Computed values

crystal & space group & method & density of states within about 0.2 eV of the Fermi level [states/eV per atom] & mean Fermi velocity [10⁵ m/s] \\
\hline
cubic WRu$_{2}$Ga & Fm$\bar{3}$m, No. 225 & revTPSS & 1.268 & 2.243 \\